{"compound": "amorphous InGaZnO4", "system": "In atom (neighbours O at 2.08, 2.09, 2.17, 2.22, 2.25 and 2.29 Å; nearest metal Zn at 3.13 Å; 5.13 Å from the defect) at interstitial H (charge 0; as H on metal; nearest metals Zn at 1.7 Å, Zn at 1.7 Å, Ga at 3.1 Å, Ga at 3.2 Å and Zn at 3.4 Å)", "method": "HSE06 on r2SCAN geometries", "remark": "a learned potential made the glass; the structure isn't a minimum in HSE06; this method's Ga and In couplings were 30 to 70% too small in two measured radicals; the isotropic part lacks core polarization; this form is never the stable one in HSE06", "isotropic hyperfine interaction with the indium-115 nucleus [MHz]": -20.0, "smallest-magnitude eigenvalue of the In-115 hyperfine matrix [MHz]": -19.4, "principal ¹¹⁵In hyperfine coupling constant of intermediate magnitude [MHz]": -20.1, "largest-magnitude eigenvalue of the In-115 hyperfine matrix [MHz]": -20.4}